Compound & Space group & System & Method & Remark & Result \\
\hline
a-In–Ga–Zn–O with cation ratio In:Ga:Zn = 3:1:2 & - & Zn atom (neighbours O at 1.93, 1.96, 1.96 and 2.01 Å; nearest metal In at 2.98 Å; 2.66 Å from the defect) at interstitial H (charge 0; as H on metal; nearest metals In at 2.4 Å, Zn at 2.7 Å, Zn at 2.8 Å, Zn at 3.0 Å and In at 3.1 Å) & LAK on r2SCAN geometries & a learned potential made the glass; the structure isn't a minimum in HSE06; this form is never the stable one in HSE06 & s-like net spin within the atom's PAW radius -0.002 electrons; n$_p$↑ − n$_p$↓ within the atomic PAW sphere -0.002 electrons; local d spin magnetization in the PAW sphere 0.003 electrons \\
fluorinated β-Ga2O3(010), with 11.6 F per nm² & - & reaction GaI2* + F* → Ga vacancy + GaFI2(g) at a top Ga atom (originally bonded to 3 F and 2 O), 1.37 nm² cell & ωB97M-V//r2SCAN+rVV10 & not checked against measurements; a state may be metastable; the surface is metastable, as it has a lower form & energy change on desorption of the etch product 4.03 eV \\
amorphous In-Ga-Zn oxide (In:Ga:Zn = 4:2:3) & - & O atom (bonded to 2 In, 1 Ga and 1 Zn at 1.84 to 2.23 Å), defect-free, quenched sample 6 & r2SCAN with semicore states & such values missed their lab check; a learned potential made the glass & ¹⁷O C_Q -3.31 MHz \\
a shorted capacitor of tetragonal (P4mm) BaTiO3 (001) between Pt(001) electrodes & - & 16 cation planes thick, ending in TiO2 below and BaO above, fcc Pt strained to fit the film, abrupt single-domain model, polarized toward the top interface, reached by spontaneous reversal from the opposite polarity, planes counted from the interface that the polarization points away from & r2SCAN+rVV10 & not checked against measurements & cation–anion polar displacement along the film normal in cation plane 13 0.16 Å; cation–anion polar displacement along the film normal in cation plane 14 0.16 Å; cation–anion polar displacement along the film normal in cation plane 15 0.15 Å; cation–anion polar displacement along the film normal in cation plane 16 0.19 Å \\
reaction Ti(N(CH3)2)2Cl2* + H* → Ti(N(CH3)2)2Cl* + HCl* on C54-TiSi2(111) & - & - & non-spin-polarized r2SCAN+rVV10//rev-vdW-DF2 & the same calculation in rev-vdW-DF2 missed its lab check; these minima needn't be the lowest & forward activation energy from the local minimum immediately preceding the transition state 1.933 eV; activation energy for the back reaction from the local minimum just after the saddle point 0.456 eV \\
the aqueous equilibrium [Ga(H2O)6]³⁺ + NO3⁻ ⇌ [Ga(NO3)(H2O)5]²⁺ + H2O & - & ligand, in any protonation state: nitrate & ωB97M-V/SMD//B3LYP-D4 with 12 explicit outer waters plus a DLPNO-CCSD(T) correction found without them & the same calculation in ωB97M-V/SMD missed its lab check; the method's mean absolute error on like measurements is 2.3 log units & decadic logarithm of the complexation constant at 25 °C 0.7 \\
NH$_2$(ads) on O-precovered Rh(111) with an O areal density of 9.9 × 10^14 cm⁻² & - & simulation cell of 1.01 nm² in the surface plane & r2SCAN+rVV10//rev-vdW-DF2 & the same calculation in rev-vdW-DF2 missed its lab check on clean surfaces; the layer rearranges into a higher form than its reference, and a lower one may exist; the search may have missed a lower arrangement of the layer; the slab's lower magnetic state isn't used & formation energy with NH$_3$(g) and H$_2$(g) as reference states 0.03 eV; adsorption energy penalty vs. the clean surface (positive = weaker binding) 0.61 eV \\
silicon-I & - & Zn$_{\mathrm{Si}}$–H$_{\mathrm{i}}$ complex, charge 0, spin 1/2, about C1 symmetry, nucleus: Zn with 1 H at 1.75 Å and 3 Si at 2.33 to 2.39 Å, part of the defect, 2.39 Å from the atom with the most spin & DD-PBE0 on HSE06 geometries & probably depends on the cell's size; the sign means little, as η is near 1 & ⁶⁷Zn electric quadrupole coupling e²qQ/h -36.6 MHz \\
isolated neutral Sc–Br diatomic system & - & best candidate found for the electronic ground state & scalar-relativistic r2SCAN & - & highest occupied one-electron energy level at an internuclear separation of 0.6 Å -5.11 eV; highest occupied one-electron energy level at an internuclear separation of 0.7 Å -4.58 eV; highest occupied one-electron energy level at an internuclear separation of 0.8 Å -3.06 eV; highest occupied one-electron energy level at an internuclear separation of 0.9 Å -2.11 eV; highest occupied one-electron energy level at an internuclear separation of 1 Å -3.20 eV; highest occupied one-electron energy level at an internuclear separation of 1.1 Å -2.88 eV \\
SiH(ads) on O-precovered Ru(0001) with an O areal density of 11.8 × 10^14 cm⁻² & - & simulation cell of 1.02 nm² in the surface plane & rev-vdW-DF2 & - & net Bader charge of the adsorbate 0.78 e; adsorption-induced work function change -0.53 eV; upper end of the adsorbate's harmonic vibrational spectrum 2152 cm⁻¹ \\
β-Si$_3$N$_4$(0001) substrate with reactive-site densities of 6.0 NH$_2$/nm² and 6.0 NH/nm² & - & reaction N-H* + B2H6 → N-B2H5* + H2 (first ligand exchange), 1.50 nm² slab cell & r2SCAN+rVV10 & this method missed its lab check on barriers; a higher saddle may lie on the way; other bonds change too; the saddle covers only a later part of the step & E$_{act}$, measured from the start of the reaction coordinate 1.63 eV; transition state energy with respect to the isolated reactants 0.85 eV; energy barrier of the reverse surface reaction, from adsorbed products 1.62 eV \\
polar orthorhombic (Pca21) ZrO2 with Sn on 3.12% of the cation sites and uncompensated vacancies on 1.56% of the O sites & - & stress-free, one quasi-random Zr31SnO63 cell, uniform polarization reversal with the polar and spacer layers swapping roles & r2SCAN+rVV10 & not checked against measurements & ferroelectric switching barrier 47.9 meV per formula unit; E$_{reversed}$ − E$_{initial}$ (dopants fixed in place) 20.8 meV per formula unit; spontaneous polarization P$_s$ (half the switched charge along c) 51.0 μC/cm2 \\
amorphous Al$_2$O$_3$ with 7.2×10¹⁴ OH/cm² & - & reaction O-H* + Hf(NO3)4 → O-Hf(NO3)3* + HNO3, lateral cell area: 1.11 nm² & HSE06-D3(BJ)//r2SCAN+rVV10 & r2SCAN+rVV10 missed its lab check on barriers; one patch of a glass that a learned potential made; other bonds change too; the slab has a lower form & TS energy relative to separated reactants -1.22 eV \\
dissociation of adsorbed Si$_2$H$_6$ into 2 adsorbed SiH$_3$ on the Si-terminated NiSi$_2$(111) surface & - & - & harmonic transition-state theory on RPBE//rev-vdW-DF2 & a lower path, on which other bonds change too, may exist & base-10 logarithm of the per-site reverse rate constant in s⁻¹ at 300 °C and unit coverages -4.9; common logarithm of the reaction probability per molecule striking the surface from the gas at 300 °C -14.5 \\
gas-phase dissociation SiMe2F2 → SiMe2F + F & - & - & ωB97M-V//ωB97X-D3(BJ) & not checked against measurements & BDE(0 K) 7.05 eV \\
gaseous GeH(OH)3⁻ & - & doublet, anion of: trihydroxygermane & ωB97X-D3(BJ) & the ion is at best metastable & Hirshfeld charge q(Ge) 0.14 e; Hirshfeld charge on the terminal H atom bonded to the central Ge -0.14 e; least positive Hirshfeld partial charge on a hydroxide ligand -0.37 e; most positive Hirshfeld partial charge on a single hydroxide ligand -0.31 e; Hirshfeld atomic spin population of germanium 0.57; Hirshfeld spin on the terminal H bound directly to the central Ge 0.19 \\
hydroxylated ($\bar{1}$11) surface of monoclinic ZrO$_2$, with 4.5 bridging OH groups per nm² & - & reaction O-[C3H9Si]* + MoCl5 → O-MoCl4* + [C3H9Si]Cl at a full inhibitor layer of (dimethylamino)trimethylsilane (bound by SiMe3(NMe2) + H* → SiC3H9* + C2H7N; 3.0 per nm²), less one molecule per cell,, lateral cell area: 1.33 nm² & HSE06-D3(BJ)//r2SCAN+rVV10 & not checked against measurements; an unconfirmed saddle; other bonds change too & TS energy relative to separated reactants -1.06 eV; barrier height measured from the adsorbed state 1.28 eV \\
Al$_2$O$_3$/GaN(0001) & - & O atom (bonded to 3 Al at 1.77 to 2.08 Å; 3.0 Å from the defect's centre; 3.4 Å into the amorphous Al2O3 from the interface at the Ga face (0001) of GaN) at an O vacancy (charge +2; 0.8 Å into the amorphous Al2O3 from the interface at the Ga face (0001) of GaN) in a stack & HSE06 ΔSCF & atoms' shifts narrowly missed their lab check; one small model of the interface; the glass has partly ordered; includes a wider rearrangement of the stack & O 1s XPS peak shift toward higher binding energy from the average position inside the amorphous Al$_2$O$_3$ before the defect is introduced 0.15 eV \\
amorphous In-Zn oxide (In:Zn = 1:1) & - & O atom (neighbours Zn at 1.85 Å (which has 4 O), In at 2.13 Å (6 O), In at 2.19 Å (6 O); 3.82 Å from the defect) at an O vacancy (charge 0; the missing O was bonded to 4 In; nearest metals In at 1.7 Å, In at 2.2 Å, In at 2.3 Å, In at 2.6 Å and Zn at 3.1 Å), 1 eV broadening, energy scale calibrated to ZnO's measured peak & LAK with a full core hole on r2SCAN geometries & not checked against measurements; a learned potential made the glass; includes a lasting rearrangement of the glass & O K-edge XANES peak height (absolute cross section, peak 1 of 3) 0.87 Mb; peak absorption cross section at the oxygen K edge (2nd peak out of 3) 0.59 Mb; O K-edge XAS peak height (absolute cross section, 3rd of 3 peaks) 0.44 Mb \\
an O vacancy near the interface of amorphous Al2O3 on bixbyite In2O3(001) & - & 0.0 Å into the amorphous Al2O3 from interface 2, total charge 0, reaction: the O vacancy + H2 → 2 H on its cations & RPBE + transition-state theory with a kT/h prefactor & one path at one site in one model; not checked against measurements & log10(k$_{forward}$ [s⁻¹]), ZPE included, at 125 °C 10.3; log10(k$_{forward}$ [s⁻¹]), ZPE included, at 400 °C 11.6; log10(k$_{reverse}$ [s⁻¹]) at 125 °C, incl. ZPE 5.5; log10(k$_{reverse}$ [s⁻¹]) at 400 °C, incl. ZPE 8.8 \\
GaMe3 adsorbed on dried amorphous SiO2, with strained, exposed Si and 1.4 free OH per nm² & - & coverage 0.69 per nm², reacted: split into GaC2H6 (on O) and CH3 (on Si), 1 Ga-C bond opened & rev-vdW-DF2//r2SCAN+rVV10 & the same calculation in r2SCAN+rVV10 missed its lab check; one small patch, and a learned potential made the glass; the surface is metastable, as it has a lower form; other products may be lower & reactive adsorption energy from the gas (negative if exothermic) -2.86 eV \\
gas-phase dissociative ionization e⁻ + Ti(iPr)Cl3 → TiCl3⁺ + iPr + 2 e⁻ & - & - & PBE0-D3(BJ)//ωB97X-D3(BJ) & not checked against measurements & thermodynamic threshold (T = 0 K) 10.90 eV \\
Mg2Pb & Pnma & r2SCAN structure, axes b < a < c & HSE06 + Boltzmann transport with a constant mean free path & the same calculation in r2SCAN missed its lab check & apparent carrier conc. n$_{Hall}$ at 295 K (from magnitude of avg. R$_H$) 1.39 ×10²² cm⁻³; μ$_H$/λ at 295 K (mean free path λ in nm) 1.59 cm²/(V s) \\
the aqueous cleavage of the Si-N bond of Si(NHSiH3)2(OH)-NHSiH3 (a cluster model of silicon nitride) by acid hydrolysis with H3O⁺ & - & 3 further explicit waters, etchant at 1 mol/L, associative path & ωB97M-V/SMD//B3LYP-D4 & this method missed its lab check & electronic energy of the pre-reaction complex with respect to the separated reactants -47.2 kJ mol⁻¹; electronic energy of transition state 1 (silicon–oxygen bond formation) referenced to the infinitely separated reactants -30.0 kJ mol⁻¹; electronic energy of the intermediate (IM, adduct) relative to the separated-reactant asymptote -48.8 kJ mol⁻¹; TS2 electronic energy (Si-N bond breaks, vs. free reactants) -27.7 kJ mol⁻¹; electronic energy ΔE of the product complex referenced to the free reactants -99.2 kJ mol⁻¹ \\